{"compound": "atomic hydrogen on the bare Ni(100) surface", "system": "1.04/nm² coverage", "method": "rev-vdW-DF2", "shortest bond from adsorbate H to surface Ni [Å]": 1.84}